First-principles data

At the HSEsol level, the (001) RbZnI₃ surface (C2/m, No. 12) (5.8 Å thick) shows a calculated bandgap of 4.74 eV. According to r2SCAN meta-GGA, the point defect V_N× (next to 3 Ga and 1 In) in In₂Ga₄N₅As (P3, No. 143) (36-atom supercell) (remark: doubtful) has a net spin magnetic moment per cell of 0.482 μB and a maximum spin magnetic moment on a single atom of 0.027 μB. At the DFT (PBEsol) level, the (110) α-PbO2-type tin(IV) oxide surface (Pbcn, No. 60) (3.7 Å thick) shows a surface energy σ of 1.15 J/m². According to r2SCAN meta-GGA, K₂InGaTe₄ (I-4, No. 82) (remark: doubtful: the cell and its end members may not have kept one structure) has a formation energy referenced to the I-42d phases of KGaTe₂ and KInTe₂ of 1.547 meV per atom. At the r²SCAN+rVV10 level, the point defect Ti_Fe (site 2 of 2) in orthorhombic iron disilicide (substituted fraction x = 1/8) shows a ΔE_sub of 2.01 eV. At the r²SCAN+SOC level, Ag₃Pd₂Sn (C2, No. 5) shows an electronic DOS in a window of about ±0.4 eV centered on the Fermi energy of 0.336 states/eV per atom and a formation energy referenced to the R32 phases of Pd₅Sn and Ag₅Sn of -20.68 meV per atom. At the r²SCAN+SOC level, TaVCuPtPd₁₂ (Immm, No. 71) (remark: doubtful: it includes the strain energy of another functional's geometry) shows an enthalpy of formation of -0.25 eV per atom. According to r2SCAN meta-GGA, Sm₆O₆TeS₂ (P-31m, No. 162) has a maximum spin magnetic moment on a single atom of 4.885 μB. According to BEEF-vdW, the point defect Nbᵢ× in NbW₃S₇Te (P3m1, No. 156) (vs. pure elements, 36 atoms/cell) (remark: doubtful: it includes the strain energy of another functional's geometry) has a defect formation enthalpy ΔHf of 3.12 eV. At the r2SCAN meta-GGA level, the (11-20) MgLa₂VO₆ surface (R-3, No. 148) (11.1 Å thick) shows a surface energy σ of 1.17 J/m². At the r2SCAN meta-GGA level, the (010) surface of Pd2AsTe (P21/c) (16.1 Å film) shows a work function φ of 5.06 eV. According to DFT (PBEsol), Li₂TlMnBr₆ (P-1, No. 2) has a maximum spin magnetic moment on a single atom of 3.716 μB.